Computed values

Crystal	Space group	Method	Density of states effective mass for electrons [m₀]	Effective density of states at the conduction band edge at 300 K [cm⁻³]	Splitting between the lowest CB and the next like-spin CB [eV]	Valence-band hole effective mass [m₀]	Density of states effective mass of holes [m₀]	Effective density of states in the valence band at 300 K [cm⁻³]
Ni₂Si(P₂O₇)₂	#15	r2SCAN+U	25	3.1e+21	0.03	8.8	9.4	7.3e+20